Calculated properties

According to HSE06, amorphous In_9Sn_1O_x (remark: a learned potential made the glass; not checked against measurements) has a share of the lowest empty state on In of 43 %, a share of the lowest empty state on Sn of 4 % and a share of the lowest empty state on O of 53 %. At the HSE06 level, amorphous In-Ga-Zn oxide (In:Ga:Zn = 2:1:3) (remark: a learned potential made the glass) shows a share of the lowest empty state on In of 23 %, a share of the lowest empty state on Ga of 6 %, a share of the lowest empty state on Zn of 22 % and a share of the lowest empty state on O of 49 %. At the HSE06 level, a-InGaZnO_x (In:Ga:Zn = 4:2:3) (remark: a learned potential made the glass) shows a share of the lowest empty state on In of 28 %, a share of the lowest empty state on Ga of 8 %, a share of the lowest empty state on Zn of 14 % and a share of the lowest empty state on O of 51 %.